extra hydrogen atom in an interstitial position near the boundary between HfO2 (amorphous) and WS2 (monolayer), 5.6 Å into the amorphous HfO2 from interface 2, bonded to 1 O at charge +1, bonded to 3 Hf at charge -1 / HSE06+D3(BJ) (remark: one site in one model; a metastable level; the H stays a proton, with its electrons on the stack's own atoms; this method missed its lab check; includes rebonding) / ΔQ (0/-1): 5.4 amu^½ Å
zinc-blende SiC, gallium incorporated on the silicon sublattice, net spin 1 μB at charge 0 and 0 μB at charge -1 / HSE / ΔQ (0/-1): 0.85 amu^½ Å / largest atomic displacement between the 0 and -1 charge states: 0.08 Å
interstitial O near the interface of Al2O3 on GaN(0001), 0.1 Å into the amorphous Al2O3 from interface 2, the N face, (000-1), of GaN against Al2O3, bonded to 3 Al at charge 0, bonded to 3 Al at charge -2 / HSE (remark: one site in one model; includes a wider rearrangement of the stack; the defect moves or rebonds away from this site; not converged with the cell's size; its depth differs with its charge; this method missed its lab check; includes rebonding) / ΔQ (0/-2): 19.0 amu^½ Å
rutile GeO2 (P42/mnm), Cu on Ge's site, net spin 2 μB at charge -1 and 1 μB at charge -2 / HSE / ΔQ (-1/-2): 1.08 amu^½ Å / largest atomic displacement between the -1 and -2 charge states: 0.10 Å